DFT (PBEsol) run on Al4NiCo (space group P4/mmm) (remark: doubtful) finished: energy of mixing from CoAl2 and NiAl2 in the Fm-3m structure = -2.218 meV/atom